With r2SCAN, we obtain for In2HfSiO7 (Cm) a volume of 13.5 Å³ per atom.
With r2SCAN, we obtain for monoclinic SnCoHf2 (P2_1/m, #11) a volume of 19.4 Å³ per atom.
Calculations on monoclinic Pt3SnS8 (P2/m, #10) with HSE06+D3 yield a volume of 20.1 Å³ per atom.
Calculations on stannite Cu2HgGeTe4 (I-42m) with SevenNet-l3i5 (machine-learned potential) yield a volume of 29.6 Å³ per atom.
With PBEsol, we obtain for Cd3S2Se (C2/c) a volume of 20.7 Å³ per atom.
Calculations on Zr6FeCo5 (Cmmm) with r2SCAN yield a volume of 16.5 Å³ per atom.
Calculations on Be2Si2As3P (C2) with MACE-MPA-0+D3(BJ) (machine-learned potential) yield a volume of 18.0 Å³ per atom.
With r2SCAN, we obtain for La2AgCu (Pmn21) a volume of 26.8 Å³ per atom.
With PET-OMat-S+D3(BJ) (machine-learned potential), we obtain for SrScAgTe3 (Cmcm) a volume of 27.9 Å³ per atom.
Calculations on monoclinic ordered Co3Al3.5Ga0.5 (Pm, #6) with r2SCAN yield a volume of 12.7 Å³ per atom.
With Hartree-Fock, we obtain for orthorhombic ZrAg3NaSe2S2 (Cmm2, #35) a volume of 34.0 Å³ per atom.
With MACE-MPA-0 (machine-learned potential), we obtain for triclinic ordered IrAl0.5In0.5O4 (P-1, #2) a volume of 11.2 Å³ per atom.
With r2SCAN, we obtain for Hf3TiV6Mo4 (Cm) a volume of 15.8 Å³ per atom.
With HSE06, we obtain for Rb3CoH6 (Fm-3m) a volume of 15.6 Å³ per atom.
Calculations on monoclinic Ge3As2P (C2/m, #12) with PET-OMat-S+D3(BJ) (machine-learned potential) (remark: doubtful: it relaxed to a cell whose proportions differ from the given one's by over 8%) yield a volume of 21.5 Å³ per atom.
Calculations on hexagonal Al3Pd2Hf3 (P-62m, #189) with PET-OMAD-S (machine-learned potential) yield a volume of 17.9 Å³ per atom.